Simulation summary

| compound | system | functional | remark | TS energy shift, covered minus clean surface, gas-referenced [eV] |
|---|---|---|---|---|
| the reaction Al(CH3)3* → Al(CH3)2* + CH3* on Al/Sc-terminated Al3Sc(111) precovered with 2.5 (MeCp) per nm² | 2.03 nm² cell | r2SCAN+rVV10//rev-vdW-DF2 | the same calculation in rev-vdW-DF2 missed its lab check on clean surfaces' barriers; the surface itself rearranges; the layer rearranges into a higher form than its reference, and a lower one may exist; may include a further rebuilding of the surface; it binds differently on the clean surface; the clean surface's cell may differ in width | 0.69 |